Within DD-r²SCAN, a N_O-Al_Hf pair in m-HfO2 (in its lowest form at each charge) (remark: not checked against measurements) is found to have a relaxation volume in charge state +3 with the Fermi level at the valence band maximum of -0.5 Å3 and a trace of the relaxation volume tensor for q = +3, E_F at the CBM of 3.3 Å3.

A V_As-V_Al pair in zinc-blende AlAs (in its lowest form at each charge) was studied in r2SCAN meta-GGA (remark: not checked against measurements), where its relaxation volume in charge state -2 with the Fermi level at the valence band maximum equals -25.6 Å3, its trace of the relaxation volume tensor for q = -2, E_F at the CBM equals -19.3 Å3, its change in formation energy per unit tensile biaxial strain in the (001) plane for charge state -2 with the Fermi level at the valence band maximum equals 127 meV/%, its dE_f/dε for uniaxial stress ∥ [110] (ε > 0 in tension, q = -2, E_F = E_VBM, min. over orientations) equals 46 meV/% and its max. dE_f/dε over orientations (uniaxial stress ∥ [110], tensile ε > 0, q = -2, E_F = E_VBM) equals 80 meV/%.

Chlorine displaced off-center from the platinum lattice site in PtSi [Pnma] was studied in DFT (PBEsol) (remark: the crystal distorts easily, so it may depend on the cell; may depend on the cell's size; another form has nearly the same energy), where its relaxation volume in a 192-site supercell equals 11.9 Å3, its separation between the defect atom and its nearest Si neighbour equals 2.17 Å, its distance of the Cl defect atom from the centre of its site equals 0.85 Å and its Bader charge on the Cl point-defect atom equals -0.90 e.

Within DD-r²SCAN, an O_i-C_N pair in β-N4Si3 (in its lowest form at each charge) (remark: not checked against measurements) is found to have a relaxation volume in charge state -1 with the Fermi level at the valence band maximum of 4.0 Å3, a trace of the relaxation volume tensor for q = -1, E_F at the CBM of 1.7 Å3, a change in formation energy per unit tensile biaxial strain in the (001) plane for charge state -1 with the Fermi level at the valence band maximum of -6 meV/%, a dE_f/dε for uniaxial stress ∥ [100] (ε > 0 in tension, q = -1, E_F = E_VBM, min. over orientations) of -36 meV/% and a max. dE_f/dε over orientations (uniaxial stress ∥ [100], tensile ε > 0, q = -1, E_F = E_VBM) of 50 meV/%.

N on As's site at the intrinsic stacking fault on (111) in InAs [F-43m] (charge 0) was studied in r²SCAN (VASP), where its relaxation volume far from the fault equals -33.4 Å3.

Within r2SCAN meta-GGA, the point defect Fe_i in alpha-quartz O2Si [P3221] (in its lowest form at each charge) (remark: not checked against measurements) is found to have a relaxation volume in charge state +1 with the Fermi level at the valence band maximum of 11.7 Å3 and a trace of the relaxation volume tensor for q = +1, E_F at the CBM of 26.7 Å3.

One nitrogen atom captured by a single vacancy in Ir [Fm-3m] (N next to 3 Ir) was studied in r2SCAN meta-GGA (remark: rough, from a coarse k-mesh), where its relaxation volume equals -0.1 Å3.

The point defect Cu_Ga in zinc-blende AsGa (in its lowest form at each charge) was studied in HSE06 hybrid DFT, where its V_rel (q = 0) equals -4.5 Å3, its formation energy sensitivity to equibiaxial tensile strain in the (001) plane for the defect with charge 0, ∂E_form/∂ε equals 23 meV/%, its rate of change of the formation energy with uniaxial-stress tensile strain along [110], q = 0, lowest value over orientations equals -11 meV/% and its strain sensitivity of the defect formation energy under [110] uniaxial tensile stress, signed maximum over orientations (q = 0) equals 34 meV/%.

The point defect As_Si in NiSi2 [Fm-3m] was studied in RPBE (remark: not checked against measurements), where its relaxation volume equals 5.9 Å3, its strain derivative of the formation energy under tensile biaxial strain in the (001) plane equals -29 meV/% and its dE_f/dε (uniaxial stress ∥ [100], tensile ε > 0) equals -9 meV/%.

Within r2SCAN meta-GGA, He trapped at a vacancy of Ta in TaN [P-6m2] (He next to 6 N and 8 Ta) (remark: rough, from a coarse k-mesh) is found to have a relaxation volume of -2.6 Å3.

A vacancy of O in Si2N2O [Cmc21] (in its lowest form at each charge) was studied in r2SCAN meta-GGA (remark: not checked against measurements), where its V_rel (q = 0) equals -9.2 Å3, its formation energy sensitivity to equibiaxial tensile strain in the (001) plane for the defect with charge 0, ∂E_form/∂ε equals 215 meV/% and its slope of defect formation energy vs. axial tensile strain, uniaxial stress in the [100] direction, q = 0 equals 158 meV/%.

Within HSE06 hybrid DFT, the point defect Ga_Sn in rutile O2Sn (in its lowest form at each charge) (remark: not checked against measurements) is found to have a relaxation volume in charge state +1 with the Fermi level at the valence band maximum of -1.6 Å3 and a trace of the relaxation volume tensor for q = +1, E_F at the CBM of 7.2 Å3.

The point defect O_i in RhSi [Pnma] was studied in r2SCAN meta-GGA, where its relaxation volume in a 192-site supercell equals 10.1 Å3, its separation between the defect atom and its nearest Si neighbour equals 1.73 Å and its Bader charge on the O point-defect atom equals -1.68 e.

The point defect Pt_Si in Mo3Si [Pm-3n] was studied in r2SCAN meta-GGA, where its relaxation volume in a 216-site supercell equals 4.3 Å3, its separation between the defect atom and its nearest Mo neighbour equals 2.77 Å and its Bader charge on the Pt point-defect atom equals -1.43 e.

Within DFT (PBEsol), Co on Ni's site in Ni [Fm-3m] (remark: the same calculation in RPBE missed its lab check) is found to have a relaxation volume of 0.0 Å3, a strain derivative of the formation energy under tensile biaxial strain in the (111) plane of -1 meV/% and a dE_f/dε (uniaxial stress ∥ [100], tensile ε > 0) of 0 meV/%.

Within r2SCAN meta-GGA, the point defect Al_Au in Al2Au [Fm-3m] is found to have a relaxation volume in a 192-site supercell of 2.7 Å3 and a separation between the defect atom and its nearest Al neighbour of 2.66 Å.

Cl on O's site in monoclinic ZrO2 [P21/c] (in its lowest form at each charge) was studied in DD-r²SCAN (remark: not checked against measurements), where its relaxation volume in charge state +1 with the Fermi level at the valence band maximum equals 1.0 Å3, its trace of the relaxation volume tensor for q = +1, E_F at the CBM equals 1.3 Å3, its change in formation energy per unit tensile biaxial strain in the (001) plane for charge state +1 with the Fermi level at the valence band maximum equals -216 meV/% and its strain coefficient of the formation energy for uniaxial stress along [100], tension positive, charge state q = +1, E_F = VBM equals 45 meV/%.

Pt on Ga's site in wurtzite GaN [P63mc] (in its lowest form at each charge) was studied in DD-r²SCAN (remark: not checked against measurements), where its V_rel (q = 0) equals 6.1 Å3, its formation energy sensitivity to equibiaxial tensile strain in the (001) plane for the defect with charge 0, ∂E_form/∂ε equals -109 meV/% and its slope of defect formation energy vs. axial tensile strain, uniaxial stress in the [100] direction, q = 0 equals -37 meV/%.

The point defect Mn_Cu in fcc Cu was studied in DFT (PBEsol) (remark: this method missed its lab check), where its relaxation volume equals 2.2 Å3, its strain derivative of the formation energy under tensile biaxial strain in the (111) plane equals -30 meV/% and its dE_f/dε (uniaxial stress ∥ [100], tensile ε > 0) equals -4 meV/%.

Within DFT (PBEsol), Rh on Co's site in hcp Co [P63/mmc] (remark: the same calculation in RPBE missed its lab check) is found to have a relaxation volume of 4.2 Å3, a strain derivative of the formation energy under tensile biaxial strain in the (001) plane of -97 meV/% and a dE_f/dε (uniaxial stress ∥ [100], tensile ε > 0) of -29 meV/%.

Within DFT (PBEsol), Fe on Al's site in theta-CuAl2 [I4/mcm] (remark: not checked against measurements) is found to have a relaxation volume of -6.4 Å3, a m_loc (solute) of 2.3 μB, a defect-induced magnetic moment change ΔM of 2.5 μB, a strain derivative of the formation energy under tensile biaxial strain in the (001) plane of 16 meV/% and a dE_f/dε (uniaxial stress ∥ [100], tensile ε > 0) of 5 meV/%.

Within r2SCAN meta-GGA, a H_i-V_P pair in ZB InP (in its lowest form at each charge) is found to have a V_rel (q = 0) of -15.0 Å3, a (dE_f/dε_∥)_min over orientations, (001) biaxial strain, tension positive, q = 0 of -7 meV/%, a maximum dE_f/dε over defect orientations for biaxial tensile strain in the (001) plane, charge state 0 of 189 meV/%, a rate of change of the formation energy with uniaxial-stress tensile strain along [110], q = 0, lowest value over orientations of -4 meV/% and a strain sensitivity of the defect formation energy under [110] uniaxial tensile stress, signed maximum over orientations (q = 0) of 106 meV/%.

Within HSE06 hybrid DFT, a Tc atom occupying a Ga lattice site in β-Ga2O3 (ground-state configuration in each charge state) (remark: not checked against measurements) is found to have a relaxation volume in charge state +2 with the Fermi level at the valence band maximum of 3.3 Å3 and a trace of the relaxation volume tensor for q = +2, E_F at the CBM of 18.1 Å3.

The point defect O_i in Al3Cu2 [P-3m1] was studied in r2SCAN meta-GGA, where its relaxation volume in a 180-site supercell equals 9.4 Å3 and its separation between the defect atom and its nearest Al neighbour equals 1.82 Å.